Compound & Symmetry & Functional & net magnetic moment μ [μ_B/atom] \\
\hline
cubic MnFeRhSi & F4̄3m & r2SCAN meta-GGA & 0.00 \\